Simulation summary

DFT-HSE06 predicts that ordered In0.5Al0.5P (P-4m2) (under 2 GPa pressure) (remark: without LO-TO splitting) has a highest optical phonon frequency at Γ of 445 cm⁻¹.

DFT-HSE06 gives Zn2HfO4 (C2/m) ((010)-plane biaxial strain: +1%, cell clamped out of plane) (remark: without LO-TO splitting) a highest optical phonon frequency at Γ of 719 cm⁻¹.

rev-vdW-DF2 gives Mo2TiTe6 (C2/m) a theoretical band gap of 0.0 eV.

HSE06+BSE predicts that zircon LuVO4 (remark: doubtful) has a binding energy of the first direct exciton of 1.289 eV, a photon energy of the first optically allowed exciton resonance of 3.751 eV and a refractive index at 589 nm including excitonic effects of 2.157.